{"compound": "(0001)-oriented β-Si3N4 covered by OH and NH species at respective areal densities of 6.0 and 6.0 per nm²", "system": "etch step (*N)Si(OH)3 + H2O(g) → *NH + Si(OH)4(g) (H2O breaking the last Si-N back bond; once the site has reacted with 2 H2O), periodic slab with a lateral area of 1.50 nm²", "method": "RPBE//r2SCAN+rVV10", "remark": "not checked against measurements; the reference surface relaxed to a lower form; the surface is metastable, as it has a lower form", "adsorption energy ΔE_ads of the unreacted species (more negative = more strongly bound) [eV]": -0.18, "reaction energy from separated reactants to separated products [eV]": -0.74, "energy of the adsorbed products relative to the separated reactants [eV]": -0.81, "desorption energy of the gas-phase product [eV]": 0.07}
{"compound": "extra O atom at an interstitial site near the SiO2/Si3N4 interface", "system": "3.0 Å inside a-SiO2 from interface 1, Si coordination number 2 (q = 0) and 2 (q = -2)", "method": "hybrid DFT (HSE06)", "remark": "one site in one model; a metastable level; the defect moves or rebonds away from this site; its depth differs with its charge; this method missed its lab check; includes rebonding", "mass-weighted atomic displacement on charge capture or emission, ΔQ (0/-1) [amu^½ Å]": 18.0}
{"compound": "a shorted capacitor of polar (Pca21) ZrO2 (001) between Ir(110) electrodes", "system": "8 cation planes thick, fcc Ir strained to fit the film, abrupt single-domain model, polarization counted from cubic fluorite, polarized from bottom to top, with one O moved from the film's outermost layer into the electrode at the bottom interface, one per 80 Å², neutral cell, planes counted from the interface that the polarization points away from", "method": "r2SCAN+rVV10", "remark": "not checked against measurements", "ΔE_band relative to E_F at cation plane no. 1 (defective − defect-free) [eV]": 0.00, "ΔE_band relative to E_F at cation plane no. 2 (defective − defect-free) [eV]": -0.05, "ΔE_band relative to E_F at cation plane no. 3 (defective − defect-free) [eV]": -0.03, "ΔE_band relative to E_F at cation plane no. 4 (defective − defect-free) [eV]": -0.02, "ΔE_band relative to E_F at cation plane no. 5 (defective − defect-free) [eV]": -0.02, "ΔE_band relative to E_F at cation plane no. 6 (defective − defect-free) [eV]": -0.01}
{"compound": "wurtzite GaN", "space_group": "P63mc", "system": "Fe on Ga's site next to P on N's site, charge +1, spin 2, about C3v symmetry, nucleus: Ga with 4 N at 1.92 to 1.98 Å, 2.91 Å from the atom with the most spin, mean of 3 alike", "method": "PBEsol on HSE06 geometries", "remark": "may be spin-contaminated; the isotropic part lacks core polarization", "isotropic hf interaction constant a of ⁶⁹Ga [MHz]": 7.45, "anisotropic part (A∥ − a_iso)/2 of the ⁶⁹Ga hyperfine interaction [MHz]": 1.09}
{"compound": "germanium", "system": "complex of substitutional phosphorus and substitutional bismuth (PGe–BiGe), at the measured lattice, charge +1, spin 1/2, about Cs symmetry, nucleus: Bi with 3 Ge at 2.70 Å and 1 P at 2.76 Å, part of the defect, 2.76 Å from the atom with the most spin", "method": "PBEsol on HSE06 geometries", "remark": "this charge is never the stable one", "site spin magnetisation (Voronoi-cell integration) [electrons]": 0.091}
{"compound": "SiO2(101) (α-cristobalite, single SiOH: 4.9 nm⁻²)", "system": "Sb atom (in C4H10O2Sb; bonded to 2 O, and to O of the surface) of the adsorbed product of the step O-H* + Sb(OEt)3 → O-Sb(OEt)2* + EtOH, surface concentration Γ = 0.61 nm⁻²", "method": "r2SCAN on r2SCAN+rVV10 geometries", "remark": "the product may have lower forms; less sure, as electrons probably drifted into a level that the hole pulls down", "Sb Bader charge (core-hole state, incl. hole charge) [e]": 2.35, "change in adsorbate Bader electron population from the ground state to the core-hole state (overestimates electron transfer)": 0.23}
{"compound": "H loss from adsorbed Si3H8 to give SiH3SiH2SiH2* and H* on the Ni/Si termination of NiSi(111) after preadsorption of 2.6 PF3/nm²", "system": "simulation cell of 1.16 nm² in the surface plane", "method": "r2SCAN+rVV10//rev-vdW-DF2", "remark": "the same calculation in rev-vdW-DF2 missed its lab check on clean surfaces' barriers; any barrier to entering the layer is left out", "transition-state energy relative to the gas-phase reactant [eV]": -0.38}
{"compound": "gaseous SiH3(CH2SiMe3)", "system": "name: (trimethylsilylmethyl)silane", "method": "binary-encounter-Bethe (BEB) theory on Hartree-Fock orbitals with an ωB97M-V threshold", "remark": "this method missed its lab check", "maximum total electron-impact ionization cross section [Å²]": 18.7}
{"compound": "Rh(acac)3* → Rh(acac)2* + acac* on B-precovered Rh(211) (11.2 B/nm²)", "system": "1.78 nm² cell, acac: acetylacetonate", "method": "harmonic transition-state theory on rev-vdW-DF2", "remark": "this method missed its lab check on clean surfaces' barriers; the surface itself rearranges; DFT didn't follow the whole path; may be too fast, as any rise to the separated fragments isn't counted", "log10 of the forward rate constant in s⁻¹ at 200 °C": 0.0, "log10 of the forward rate constant in s⁻¹ at 300 °C": 2.4, "log10 of the forward rate constant in s⁻¹ at 400 °C": 4.1}
{"compound": "a-In-Ga-O (cation ratio In:Ga = 2:1)", "system": "In atom (bonded to 5 O; 3.84 Å from the defect) at an O vacancy (charge 0; the missing O was bonded to 2 In and 2 Ga; nearest metals Ga at 1.6 Å, In at 2.1 Å, Ga at 2.2 Å, In at 2.4 Å and Ga at 3.4 Å)", "method": "DFT (r2SCAN)", "remark": "such values missed their lab check, which had only other elements; a learned potential made the glass; the structure isn't a minimum in HSE06", "indium-115 quadrupolar coupling C_Q [MHz]": 140, "η (EFG)": 0.58}
{"compound": "hydroxylated m-ZrO2(-111) slab with 4.5 bridge-bonded OH per nm² of surface", "system": "C atom (bonded to 2 H, C and S) of intact adsorbed BuSH, surface concentration Γ = 0.75 nm⁻²", "method": "r2SCAN ΔSCF on r2SCAN+rVV10 geometries", "remark": "its lab check passed, but had no case like this; at best metastable, as a reacted form is lower; a bond of the surface opens", "E_B(C 1s) (adsorbate-free surface E_vac = 0, calibrated to one experimental line) [eV]": 290.11}
{"compound": "alpha-quartz GeO2", "space_group": "P3121", "system": "Y on Ge's site next to a vacancy of O, charge 0, spin 1/2, about C1 symmetry, nucleus: O with 2 Ge at 1.72 to 1.76 Å, 5.28 Å from the atom with the most spin", "method": "hybrid DFT (HSE06)", "remark": "this charge is never the stable one", "¹⁷O HFC principal value A_ii (lowest in magnitude) [MHz]": -1.58, "¹⁷O A-tensor eigenvalue of intermediate magnitude [MHz]": -1.66, "¹⁷O HFC principal value A_ii (greatest in magnitude) [MHz]": -4.43, "core spin-polarisation contribution to A_iso(¹⁷O) [MHz]": 0.69}